- rhombohedral ZnInGaO4 (R3m), Sn_In: r²SCAN nearest-neighbour Sn–O distance, charge state +1 2.10 Å, Sn off-site displacement, q = +1 0.01 Å